1. rock-salt SnSe in Fm-3m: DFT (r2SCAN) unit cell dimension a 6.024 Å, density 6.006 g/cm^3, average nearest-neighbour interatomic distance 3.012 Å, mean separation ⟨d⟩ between tin and its 6 closest neighbors 3.012 Å [observed: a = 6.02 Å (cF8); SnSe (orthorhombic distorted rock salt, Pnma): density 6.18 g/cm³ (300 K)]
2. lithium niobate-type ZnGeO3, substitutional silicon impurity at the germanium site, 1 in 8: DFT (r2SCAN) unit cell dimension a 4.995 Å, cell parameter along the c axis 12.97 Å, mean dopant–neighbour distance over the 6 closest atoms 1.827 Å, volume change per atom -1.423 %
3. V4PdS8 in I-4m2, no. 119: DFT (r2SCAN) unit cell dimension a 6.812 Å, cell parameter along the c axis 9.634 Å
4. BiSbTe3 in R3m, Pb substituting for Bi, 25% Pb: r2SCAN+D3(BJ) unit cell dimension a 4.314 Å, cell parameter along the c axis 31.06 Å, mean dopant–neighbour distance over the 6 closest atoms 3.188 Å, volume change per atom -1.300 %